Simulation summary

* marcasite-type OsP2 (010), 17.7 Å film: AM05 theoretical smallest direct gap 0.615 eV
* wurtzite AlN (P63mc): SCAN theoretical smallest direct gap 4.707 eV [expt.: band gap = 6.2 eV (wurtzite, 298 K)]
* Ga2AlPAs2 (P3m1), (11-20) surface, 4.0 Å film: SCAN theoretical smallest direct gap 2.185 eV
* monoclinic Sn2SSe3 (Pm), ultrathin sheet, 2 layers: PBE+D2 theoretical smallest direct gap 0.828 eV